Crystal, Symmetry, System, Theory, Remark, Result
an interstitial O2 molecule in amorphous In-Ga-Zn oxide (In:Ga:Zn = 10:1:1), -, "at a site beside a void where it rests at charge 0 as a triplet O2 molecule, with O bonded to In at 2.64 Å, and O bonded to no metal, Fermi level at the conduction band minimum, against O2 gas", DFT-HSE06, "a learned potential made the glass; not checked against measurements, and a related check on crystals missed; without dispersion; one site in one model", formation energy (charge 0) 1.45 eV; formation energy (charge -1) 0.97 eV
the gas-phase reaction cyclo[CH(SiH3)CHCHCHCH] → cyclo[C(SiH2)CHCHCHCH] + H2, -, -, r²SCAN+rVV10//PBE0-D3(BJ), not checked against measurements, reaction enthalpy at 298 K 179.6 kJ/mol
clean a-InGaZnO4 slab, -, "O atom (bonded to H and O; donating an H bond to O) of intact adsorbed H2O2, adsorbed at a surface density of 0.86 × 10¹⁴ per cm²", r²SCAN+rVV10, "one small patch, and a learned potential made the glass; at best metastable, as a reacted form is lower", bond length O-H 1.00 Å; bond length O-O 1.45 Å; hydrogen-bond length from H to its acceptor (donated to O) 1.65 Å; height above the adsorbate-free surface's top heavy atom -0.3 Å
SiF3I* → SiF3* + I* on the Ni/Si-terminated NiSi(010) surface (lattice parameters b < a < c), -, -, optB88-vdW//rev-vdW-DF2, the same calculation in rev-vdW-DF2 missed its lab check, activation barrier from the adsorbed reactant 0.28 eV; energy of the transition state relative to the gas-phase reactant -0.19 eV
the gas-phase reaction Si3H8 + HF → SiH(SiH3)2F + H2, -, -, CCSD(T)//PBE0-D3(BJ), -, reaction enthalpy at 298 K -95.1 kJ/mol
a-HfO2 (6.7 OH/nm²), -, "bis(ethylcyclopentadienyl)ruthenium adsorbed on a full inhibitor layer of butylphosphonic acid (bound by BuPO3H2 + OH* → PC4H10O3* + H2O; 3.3 per nm²), less one molecule per cell,, supercell area of 1.19 nm²", transition-state theory on ωB97M-V//r²SCAN+rVV10, not checked against measurements; one patch of a glass that a learned potential made; with estimated vibrations, Arrhenius activation energy of molecular desorption (250 °C) 1.39 eV; log10 of the rate constant of molecular desorption in s⁻¹ (150 °C) 1.6; log10 of the rate constant of molecular desorption in s⁻¹ (250 °C) 4.8; log10 of the rate constant of molecular desorption in s⁻¹ (350 °C) 6.9
c-boron nitride, -, "Ni_{B} center, ground-state configuration in each charge state", DFT-r2SCAN, not checked against measurements, "lowest principal value of the elastic dipole (positive if it expands the crystal) (charge +1, Fermi level at the valence band top) 14.4 eV; middle principal value of the elastic dipole (positive if it expands the crystal) (charge +1, Fermi level at the valence band top) 22.5 eV; highest principal value of the elastic dipole (positive if it expands the crystal) (charge +1, Fermi level at the valence band top) 22.5 eV"
SiO2(101) surface in the α-cristobalite phase with a silanol number of 4.9 OH/nm² (single silanols), -, "etch step (*CH2)SiF2(CH3) + HCl(g) → *CH3 + SiClF2(CH3)(g) (HCl breaking the last Si-C back bond), in-plane cell area of 1.63 nm²", rev-vdW-DF2//r²SCAN+rVV10, not checked against measurements, "adsorption energy before reaction (negative if bound) -0.44 eV; reaction energy (from the separated reactants to the separated products) -0.60 eV; reaction energy (from the separated reactants to the adsorbed products, before desorption) -0.98 eV; desorption energy of the gaseous product 0.38 eV"
pristine TiN(100), -, "reaction MoF6 → MoF6* (between the inhibitors) at a full inhibitor layer of aniline (bound by aniline → C6H6N* + ½ H2; 4.5 per nm²), less one molecule per cell,, 1.78 nm² periodic slab, gas held at 10 Pa", transition-state theory on r²SCAN+rVV10, "not checked against measurements; from a constrained structure, not a true saddle; the adsorbed precursor is ionized, so this holds only at about one per cell; the top may be a constrained point on the way into the layer; with estimated vibrations", "log10 of the net rate per site in s⁻¹, ignoring competing reactions (250 °C) 4.2; log10 of the net rate per site in s⁻¹, ignoring competing reactions (400 °C) 4.1; log10 of the net rate per site in s⁻¹, ignoring competing reactions (550 °C) 4.1"
bare Ru(0001) versus amorphous Al2O3 with 7.2 OH per nm², -, "initial uptake of bis(ethylcyclopentadienyl)ruthenium after the inhibitor acetic acid (100 Pa; a layer with a one-molecule gap in each cell wherever it stays), precursor at 10 Pa", transition-state theory on optB88-vdW//r²SCAN+rVV10 (no better than guessing on published processes), "r2SCAN+rVV10 missed its lab check on sticking probabilities; first steps on ideal surfaces, not a film's selectivity; one patch of a glass that a learned potential made; the slab has a lower form; this approach missed its lab check on selectivity; uptake on Al2O3 is rough; uptake on Ru(0001) is rough", log10 of the uptake rate on Ru(0001) over that on Al2O3 (150 °C) 14.1; log10 of the uptake rate on Ru(0001) over that on Al2O3 (250 °C) 11.5; log10 of the uptake rate on Ru(0001) over that on Al2O3 (350 °C) 9.9
aqueous cleavage of the Si-O bond of Si(OPO(OH)2)(OSiH3)2-OSiH3 (a cluster model of SiO2) by HF2⁻, -, "3 additional explicit water molecules, 1 M etchant, associative mechanism", LC-ωPBE-D3(BJ)/SMD//B3LYP-D4, this method missed its lab check; the change with temperature is unreliable, "log10 of the Eyring rate per bond in s⁻¹ (80 °C, 1 mol/L of etchant) 7.9"
Si–Si oxidation by HO2⁻(aq) in silicon modeled as the SiH2(OH)-SiH2F cluster, -, "stepwise oxidation mechanism, 3 additional explicit waters, etchant concentration 1 mol/L", ωB97M-V/C-PCM//B3LYP-D4, this method missed its lab check, "Gibbs energy of the reactant complex relative to the separated reactants (25 °C) -27.9 kJ/mol; Gibbs energy of the first transition state relative to the separated reactants (Si-O forms and 2 H transfers, 25 °C) -3.8 kJ/mol; Gibbs energy of the intermediate relative to the separated reactants (with the bond whole, 25 °C) -46.1 kJ/mol; Gibbs energy of the second transition state relative to the separated reactants (Si-O forms, Si-Si breaks, O-O breaks and 3 H transfers, 25 °C) -19.1 kJ/mol; Gibbs energy of the product complex relative to the separated reactants (25 °C) -613.1 kJ/mol"
initially clean Si(100)-p(2×2) (asymmetric dimers) with 6.8 F/nm² added, -, "recoil ejection of SiF from the surface, SiF group with 3 Si–Si bonds to the solid and its Si at 1.51 Å below the outermost atom, launched as a whole with 8.498 eV along the outward normal, 1.18 nm² surface cell, T = 0 K, single trajectory", r²SCAN molecular dynamics, -, gain in potential energy (at 102.99 fs) 6.50 eV; gain in potential energy (at 125.84 fs) 6.68 eV
diffusion of the Si vacancy along the coincidence interface of tetragonal MoSi2(110) with bcc Ta(110), -, "CSL-type match of 3:7 surface cells, in-plane rotation 24.7°, Ta strain 1.4% and -3.1%", RPBE, the same calculation in r2SCAN missed its lab check; an idealized interface, segregation energy from the same defect in bulk MoSi2 (negative if bound) -0.53 eV
ordered Hf0.5Zr0.5O2, Pc, "W_{Hf} center, chemically ordered alloy, most stable configuration at every charge state", DFT-HSE06, it may have changed its form; not checked against measurements, "change in formation energy at +2% biaxial strain in the (001) plane (charge +2, Fermi level at the valence band top) -97 meV"
Al adatom on Al-terminated D023 Al3Zr(112), -, "most stable termination, unreconstructed", PBEsol + transition-state theory with r²SCAN vibrations, the same calculation in r2SCAN missed its lab check on pure metals' adatoms, "log10 of the defect's own diffusion coefficient in cm²/s at 300 °C (across [-110]) -10.6; log10 of the surface mass-transport diffusivity δD in cm³/s at 100 °C (across [-110], stoichiometric crystal) -31.8; log10 of the surface mass-transport diffusivity δD in cm³/s at 300 °C (across [-110], stoichiometric crystal) -23.7; log10 of the surface mass-transport diffusivity δD in cm³/s at 400 °C (across [-110], stoichiometric crystal) -21.5"